Relaxed structures from a DFT study of an N vacancy near the interface of SiO2 on the polar faces of Al0.25Ga0.75N

They can include metastable forms and reference structures, such as a clean host or a free molecule. Learned potentials proposed many of the starting structures, and made any amorphous part.

A periodic cell (Al40Ga118H12N149O146Si66, charge +1), relaxed in HSE06:
531
Lattice="11.0371 11.4701 0 -11.9201 11.4701 0 0.8757 -0.6175 24.9292" pbc="T T T"
N -2.982 7.176 0.493
N -9.175 8.836 0.458
N 2.306 8.835 0.465
N -3.425 18.648 0.499
N -6.852 11.061 0.599
N 4.624 11.062 0.614
N -2.075 4.155 0.699
N 3.297 5.713 0.735
N 0.163 6.442 0.719
N -6.054 7.931 0.699
N 5.42 7.933 0.712
N -2.515 15.626 0.697
N 2.856 17.185 0.732
N -0.277 17.914 0.719
N -5.68 16.361 0.759
N 5.8 16.362 0.756
N -1.104 1.133 0.948
N 1.037 3.391 0.862
N -0.722 9.561 0.854
N -3.693 10.319 0.858
N 7.781 10.321 0.877
N -10.034 11.882 0.881
N 1.444 11.883 0.886
N -1.547 12.603 0.941
N -4.694 13.373 0.88
N 6.783 13.368 0.899
N 0.595 14.863 0.862
N -1.162 21.032 0.859
N -7.784 14.161 0.963
N 3.695 14.162 0.971
Ga -1.185 7.71 1.236
Ga -7.382 9.299 1.222
Ga 4.093 9.3 1.221
Ga -1.623 19.18 1.24
Ga -0.321 4.695 1.345
Ga -3.448 5.409 1.253
Ga 1.922 7.027 1.273
Ga -4.257 8.51 1.31
Ga 7.223 8.506 1.316
Al -10.421 10.063 1.286
Al 1.052 10.062 1.281
Ga -8.17 12.314 1.321
Ga 3.304 12.317 1.317
Ga -0.764 16.168 1.346
Ga -3.89 16.875 1.255
Ga 1.483 18.503 1.274
Ga -2.461 2.393 1.416
Ga 2.791 3.968 1.434
Al 5.02 6.168 1.386
Al -1.991 10.854 1.44
Al 9.492 10.854 1.446
Ga 6.347 11.55 1.371
Ga -5.125 11.552 1.357
Ga -2.907 13.862 1.413
Ga 2.347 15.445 1.432
Al 4.58 17.644 1.382
Al 0.598 1.652 1.466
Al 0.15 13.125 1.463
Ga -6.01 14.638 1.508
Ga 5.47 14.645 1.509
N -3.44 5.452 3.245
N -1.202 7.721 3.216
N -7.369 9.229 3.225
N 1.104 9.982 3.204
N -3.882 16.922 3.247
N -1.643 19.191 3.22
N 0.665 21.453 3.207
N 0.632 1.644 3.33
N -0.305 4.691 3.291
N 5.009 6.224 3.289
N 1.976 7.015 3.263
N -4.316 8.485 3.26
N 7.163 8.485 3.269
N 4.109 9.238 3.255
N -2.031 10.795 3.314
N 9.446 10.795 3.322
N -5.143 11.56 3.307
N 6.32 11.557 3.348
N -8.189 12.326 3.294
N 3.287 12.327 3.307
N 0.188 13.115 3.327
N -0.747 16.162 3.292
N 4.568 17.691 3.283
N 1.534 18.484 3.262
N 2.812 3.999 3.368
N -2.943 13.877 3.357
N 8.536 13.877 3.361
N -6.007 14.678 3.42
N 5.472 14.68 3.423
N 2.37 15.469 3.368
Ga 1.035 3.438 3.948
Ga -2.083 4.217 3.924
Al 3.265 5.749 3.911
Ga 0.164 6.482 3.873
Ga -2.964 7.225 3.895
Al -6.052 7.992 3.866
Al 5.431 7.988 3.865
Al 2.376 8.757 3.879
Ga -0.699 9.5 3.86
Ga -3.817 10.275 3.915
Ga 7.668 10.268 3.913
Ga -6.901 11.021 3.921
Ga 4.559 11.027 3.933
Ga -9.964 11.797 3.878
Ga 1.5 11.795 3.869
Ga -1.595 12.594 3.927
Ga 9.891 12.596 3.929
Ga -7.794 14.125 3.949
Ga 3.684 14.137 3.943
Ga 0.59 14.909 3.946
Ga -2.525 15.681 3.926
Al -5.595 16.446 3.921
Al 5.883 16.455 3.922
Al 2.824 17.224 3.91
Ga -0.272 17.953 3.876
Ga -3.4 18.69 3.897
Al 1.948 20.23 3.885
Ga -1.13 20.969 3.861
Ga -4.707 13.343 3.97
Ga 6.775 13.357 3.966
N 3.239 5.76 5.815
N 0.187 6.453 5.849
N -2.951 7.25 5.848
N -6.058 8.028 5.778
N 5.422 8.039 5.78
N 2.396 8.737 5.81
N -0.699 9.513 5.809
N -9.976 11.81 5.824
N 1.512 11.801 5.817
N -5.588 16.448 5.817
N 5.89 16.448 5.817
N 2.798 17.223 5.813
N 1.968 20.209 5.812
N -1.138 20.981 5.811
N 1 3.446 5.879
N -2.031 4.223 5.872
N -3.85 10.311 5.872
N 7.623 10.308 5.876
N -6.875 11.01 5.886
N -1.59 12.582 5.863
N 9.883 12.584 5.866
N -4.722 13.311 5.905
N 6.762 13.328 5.904
N -7.8 14.121 5.888
N 3.688 14.109 5.884
N 0.561 14.912 5.877
N -2.473 15.687 5.873
N -0.25 17.923 5.851
N -3.394 18.721 5.852
Al 1.92 6.966 6.423
Al -7.33 9.256 6.449
Ga -2.046 10.782 6.445
Al 1.492 18.453 6.421
Ga 0.629 1.623 6.472
Ga 2.786 3.956 6.455
Al -0.288 4.699 6.453
Ga -3.394 5.472 6.517
Ga 5.016 6.23 6.505
Ga -1.174 7.746 6.46
Ga -4.301 8.511 6.495
Ga 7.187 8.502 6.508
Al 4.104 9.152 6.469
Ga 1.046 10.034 6.459
Ga 9.461 10.781 6.45
Al -5.15 11.558 6.482
Al 6.46 11.611 6.52
Ga -8.215 12.311 6.478
Ga 3.264 12.309 6.453
Ga 0.18 13.096 6.471
Ga -2.931 13.868 6.454
Ga 8.571 13.887 6.458
Ga -6.017 14.655 6.487
Ga 5.461 14.674 6.49
Ga 2.34 15.432 6.454
Al -0.731 16.168 6.452
Ga -3.832 16.933 6.517
Ga 4.574 17.725 6.5
Ga -1.608 19.212 6.461
Ga 0.625 21.502 6.455
N -0.289 4.669 8.335
N 1.937 6.965 8.321
N 4.183 9.241 8.345
N -0.729 16.137 8.334
N 1.495 18.432 8.322
N 0.655 1.577 8.413
N 2.816 3.922 8.388
N -1.195 7.773 8.405
N -7.295 9.233 8.362
N -10.406 10.094 8.419
N 1.072 10.095 8.417
N -2.033 10.767 8.38
N 9.445 10.767 8.382
N -5.154 11.579 8.377
N 6.322 11.576 8.371
N 3.249 12.344 8.402
N -8.243 12.356 8.431
N 0.22 13.046 8.41
N -2.935 13.855 8.371
N 8.542 13.854 8.373
N -6.049 14.701 8.439
N 5.432 14.701 8.437
N 2.377 15.387 8.384
N -1.637 19.243 8.406
N -3.437 5.446 8.467
N -6.412 6.248 8.492
N 5.065 6.251 8.492
N -4.339 8.483 8.459
N 7.139 8.483 8.463
N -3.879 16.915 8.467
Ga 0.121 6.464 8.939
Ga 2.374 8.76 8.919
Al -7.797 14.147 8.937
Al 3.684 14.149 8.928
Ga -0.316 17.933 8.936
Ga 1.948 20.231 8.914
Ga 1.038 3.39 9.034
Ga -2.055 4.17 9.016
Ga 3.281 5.683 9.031
Ga -3.815 10.284 8.998
Ga 7.677 10.272 9.01
Ga -6.911 11.042 9.022
Ga 4.565 11.044 9.029
Al -9.957 11.839 9.046
Al 1.521 11.838 9.041
Ga -1.604 12.57 8.967
Ga 9.877 12.572 8.973
Ga -4.705 13.38 9.018
Ga 6.775 13.398 9.028
Ga 0.596 14.861 9.032
Ga -2.497 15.634 9.013
Ga 2.841 17.156 9.025
Ga -2.96 7.244 9.103
Al -6.05 8.01 9.148
Ga -0.701 9.539 9.079
Al -5.593 16.42 9.135
Al 5.884 16.429 9.135
Ga -3.395 18.705 9.106
Ga -1.131 21.007 9.081
Al 5.434 8.004 9.154
N 2.368 8.689 10.845
N -7.828 14.197 10.771
N 3.652 14.188 10.761
N 1.924 20.157 10.848
N -2.04 4.105 10.922
N 0.163 6.489 10.858
N -3.776 10.292 10.913
N 7.702 10.293 10.917
N -1.612 12.585 10.866
N 9.862 12.586 10.87
N -2.481 15.575 10.921
N -0.28 17.958 10.858
N 0.996 3.308 10.977
N 3.209 5.725 11.009
N -2.938 7.243 11.041
N -6.942 11.023 11.008
N 4.538 11.022 11.002
N -9.922 11.858 10.995
N 1.565 11.859 10.988
N -4.66 13.386 10.965
N 6.816 13.384 10.967
N 0.555 14.778 10.973
N 2.767 17.191 11.005
N -3.38 18.713 11.042
N -6.13 8.078 11.137
N 5.347 8.082 11.133
N -0.642 9.582 11.073
N -5.601 16.403 11.093
N 5.877 16.401 11.092
N -1.085 21.051 11.076
Al 1.881 6.953 11.176
Al 1.441 18.423 11.17
Al 0.554 1.537 11.55
Ga -0.276 4.672 11.519
Ga -2.041 10.834 11.543
Ga -5.12 11.583 11.511
Ga 6.361 11.582 11.516
Ga -8.112 12.47 11.493
Ga 3.371 12.474 11.507
Al 0.113 13.008 11.546
Al -2.89 13.838 11.541
Al 8.589 13.84 11.546
Ga -0.718 16.142 11.518
Ga 2.753 3.89 11.643
Ga -10.291 10.051 11.575
Ga 1.183 10.054 11.569
Ga 9.443 10.833 11.55
Ga -6.095 14.55 11.572
Ga 5.38 14.554 11.57
Ga 2.312 15.361 11.636
Ga -3.313 5.408 11.658
Ga -1.142 7.739 11.736
Ga -4.255 8.544 11.678
Ga 7.225 8.54 11.681
Al -7.531 9.335 11.65
Al 3.947 9.334 11.656
Ga -3.754 16.875 11.658
Ga -1.58 19.207 11.737
Ga 4.977 6.214 11.796
Ga 4.534 17.689 11.795
O -6.848 13.461 13.025
O 4.62 13.452 13.021
O -8.799 9.736 13.104
O 2.689 9.73 13.101
O 0.232 0.937 13.16
H 2.806 3.787 13.166
O -0.2 12.402 13.155
O -2.59 13.602 13.228
O 8.875 13.6 13.234
H 2.378 15.241 13.157
O -0.096 5.151 13.25
H -0.931 7.853 13.254
O -4.979 11.403 13.279
O 6.492 11.4 13.282
O -0.538 16.615 13.251
H -1.378 19.32 13.256
O -2.781 5.247 13.369
O -3.95 8.921 13.443
O 7.523 8.921 13.445
O -3.223 16.722 13.37
O 4.978 6.056 13.62
O 4.533 17.516 13.619
O -2.394 11.04 13.709
O 9.079 11.041 13.713
Si -1.613 12.547 13.938
Si 9.858 12.551 13.944
Si -3.98 10.412 14.028
Si 7.495 10.412 14.032
Si -1.396 5.235 14.183
Si -1.838 16.703 14.185
O 3.267 7.692 14.633
Si -6.719 13.741 14.638
Si 4.754 13.74 14.637
O 2.825 19.162 14.622
Si -8.478 9.272 14.683
Si 3.003 9.271 14.685
O -5.544 14.88 14.774
O 5.931 14.877 14.765
O -7.091 10.038 14.919
O 4.387 10.04 14.92
Si 4.136 6.353 14.962
Si 3.691 17.823 14.957
O -8.192 14.18 15.139
O 3.283 14.181 15.139
O -1.311 3.996 15.209
O 2.999 5.219 15.227
O -1.393 6.545 15.168
O -1.758 15.463 15.211
O 2.553 16.691 15.227
O -1.831 18.013 15.171
O -0.845 1.454 15.475
O -4.559 10.478 15.548
O -6.316 12.479 15.548
O 5.16 12.481 15.547
O -1.282 12.921 15.47
O 6.917 10.48 15.552
O 1.157 3.228 15.681
O 0.713 14.698 15.676
Si 2.688 3.743 15.816
O -9.598 9.537 15.817
O 1.878 9.543 15.813
Si 2.242 15.215 15.816
O -3.734 5.582 15.881
Si -6.105 10.914 15.851
Si 5.372 10.916 15.854
O -4.171 17.05 15.889
Si -0.408 2.946 16.002
Si -0.851 14.414 16
Si -4.802 15.538 16.067
Si 6.673 15.54 16.057
O -6.444 6.571 16.326
O 5.04 6.569 16.329
Si -2.54 6.658 16.282
Si -2.977 18.126 16.287
O -2.842 8.254 16.521
O 8.638 8.252 16.524
O -0.56 9.641 16.648
O -3.785 14.476 16.733
O 7.691 14.48 16.725
O -1 21.108 16.651
O -5.995 15.734 17.147
O 5.478 15.735 17.136
Si 0.966 9.384 17.162
Si 0.527 20.852 17.166
O -6.579 10.572 17.348
O 4.894 10.575 17.35
O 2.971 3.79 17.383
Si -2.008 9.379 17.352
Si 9.473 9.377 17.355
O 2.521 15.26 17.384
O -0.862 3.047 17.564
O -2.868 10.729 17.629
O 8.612 10.727 17.629
O -1.3 14.512 17.563
Si 5.585 5.758 17.662
O -2.024 6.162 17.734
Si 5.139 17.228 17.656
O -2.46 17.634 17.741
O 1.081 7.929 17.913
O 0.639 19.398 17.919
Si -2.417 2.959 18.062
Si -2.853 14.426 18.068
O -10.047 10.528 18.234
O 1.432 10.528 18.232
O -4.568 6.268 18.483
O 6.915 6.269 18.489
Si 3.127 4.604 18.745
O 4.383 5.631 18.723
Si 2.682 16.073 18.747
O 3.939 17.099 18.719
O -1.602 8.903 18.849
Si -3.06 5.766 18.915
Si -6.541 11.005 18.904
Si 4.936 11.005 18.907
O -3.045 13.048 18.864
O 8.426 13.05 18.855
Si -3.496 17.236 18.92
O -2.044 20.374 18.854
O 1.824 5.532 18.978
Si -3.446 11.499 18.956
Si 8.033 11.499 18.954
O 1.38 17.002 18.987
O -2.907 4.154 19.056
O -7.424 12.353 19.117
O 4.058 12.355 19.123
O -3.34 15.624 19.06
O -5.015 11.384 19.177
O 6.464 11.377 19.177
Si 1.379 7.057 19.275
Si 0.939 18.529 19.282
O 3.393 3.421 19.8
O -7.027 9.721 19.789
O 4.449 9.721 19.79
Si -10.23 11.087 19.758
Si 1.246 11.086 19.756
O 2.953 14.89 19.801
O 2.108 1.164 19.963
O 2.604 7.8 20.019
O 1.667 12.633 19.963
O 2.166 19.27 20.023
Si -8.331 13.315 20.073
Si 3.146 13.315 20.076
Si -1.523 9.833 20.181
Si 9.955 9.836 20.184
O -0.283 10.855 20.182
O 11.199 10.854 20.187
O -2.578 6.483 20.275
O 0.093 6.886 20.267
O -2.811 10.783 20.265
O 8.67 10.791 20.266
O -3.017 17.953 20.281
O -0.348 18.364 20.276
Si -8.206 9.097 20.716
Si 3.268 9.096 20.713
O -9.33 10.253 20.805
O 2.145 10.252 20.805
Si -1.301 7.118 21.045
Si -1.744 18.594 21.051
O -1.444 8.709 21.319
O -1.894 20.184 21.325
O -7.58 13.359 21.499
O 3.893 13.357 21.506
O -6.123 11.222 22.103
O 5.356 11.226 22.105
O -7.836 8.659 22.243
O 3.641 8.657 22.24
O -1.389 6.458 22.556
Si -6.675 12.634 22.597
Si 4.803 12.637 22.602
O -1.834 17.938 22.564
O 5.365 4.215 23.237
O -5.328 8.639 23.181
O 6.139 8.644 23.199
O 4.92 15.676 23.236
O 0.001 4.285 23.304
O 1.57 7.31 23.27
O -0.442 15.763 23.301
O 1.124 18.784 23.265
O -1.269 1.918 23.403
O -2.694 4.102 23.402
O 2.765 4.701 23.362
O -4.078 6.257 23.41
O 7.396 6.263 23.418
O -5.489 13.42 23.381
O -1.706 13.395 23.395
O 5.989 13.418 23.39
O -3.136 15.579 23.406
O 2.322 16.173 23.361
O 1.553 0.874 23.528
Ga -5.451 10.378 23.534
Ga 6.026 10.384 23.538
O 1.114 12.342 23.529
O 4.675 6.621 23.57
O -2.743 8.33 23.583
O 8.725 8.334 23.599
Si 2.716 8.375 23.558
O -1.135 10.346 23.648
O -3.708 10.908 23.594
O 7.767 10.913 23.614
O 4.239 18.087 23.561
Si 2.27 19.849 23.559
Ga 1.202 5.569 23.69
Si -2.521 6.745 23.679
O -9.458 9.862 23.693
O 2.028 9.859 23.701
O 10.339 10.345 23.664
O -7.788 12.128 23.743
Ga -4.898 15.189 23.731
Ga 6.58 15.193 23.73
Ga 0.762 17.044 23.69
Si -2.966 18.218 23.687
Si -1.265 3.462 23.81
O 3.695 12.123 23.752
Si -1.706 14.938 23.809
Ga -0.191 0.59 23.892
Si 4.212 5.081 23.861
Si -5.324 7.237 23.852
Si 6.15 7.239 23.861
Ga -0.636 12.062 23.886
Si 3.771 16.552 23.858
Si -2.608 9.853 24.018
Si 8.866 9.856 24.034
Si -9.193 11.414 24.051
Si 2.286 11.412 24.054
H 1.942 2.752 24.768
H 0.097 9.044 24.764
H -3.855 12.725 24.786
H 7.621 12.713 24.805
H 1.499 14.227 24.767
H -0.34 20.514 24.769
H -6.812 13.578 24.88
H 4.669 13.578 24.888
